Simulation summary

At the PBEsol on HSE06 geometries level, the (O_{N}–V_{Ga}) defect complex in wurtzite gallium(III) nitride (P63mc, no. 186) (charge -1, spin 1/2, about C1 symmetry, nucleus: Ga with 4 N at 1.92 to 1.96 Å, 1.92 Å from the atom with the most spin) shows a quadrupole coupling eQVzz/h of ⁶⁹Ga of 12.9 MHz and a net spin on the atom (in its Voronoi cell) of -0.003 electrons. At the HSE level, the (N_{O}–N_{O}) defect complex in beta-gallia (charge +1, spin 1/2, on the O site with 3 Ga at a mean 1.87 Å and the O site with 3 Ga at a mean 1.87 Å, about C2h symmetry, nucleus: Ga with 3 O at 1.82 to 1.87 Å and 1 N at 1.97 Å, 1.97 Å from the atom with the most spin, mean of 4 alike) (remark: this charge is never the stable one) shows a quadrupole coupling eQVzz/h of ⁶⁹Ga of 26.2 MHz, a field-gradient asymmetry η of 0.72, a net spin on the atom (in its Voronoi cell) of 0.009 electrons, a net p spin on the atom (in its PAW sphere) of 0.004 electrons and a net d spin on the atom (in its PAW sphere) of 0.006 electrons. According to PBEsol on HSE06 geometries, Al on Ga's site next to a vacancy of Zn in InGaZnO4 (P2/m) (Ga and Zn ordered in rows, charge -1, spin 1/2, about C1 symmetry, nucleus: Ga with 5 O at 1.87 to 2.15 Å, 1.9 Å from the atom with the most spin) (remark: this charge is never the stable one) has a quadrupole coupling eQVzz/h of ⁶⁹Ga of -8.00 MHz and a net spin on the atom (in its Voronoi cell) of -0.005 electrons.